We ran DFT-HSE06 on the (010) surface of SnSiS3 (space group P21/c) (ending in Sn over S and S, from the bulk band edges) and found that its VBM depth below vacuum is 5.27 eV.

We ran DFT-r2SCAN on a (10-11)-oriented surface of TiTaGeC (space group P6_3mc) (Ta-terminated, with C beneath and, on the other side, Ge-terminated, with Ta and C beneath) and found that its surface energy averaged over both terminations is 2.06 J/m^2 and its mean direction-averaged surface stress (tensile positive) is 3.1 N/m.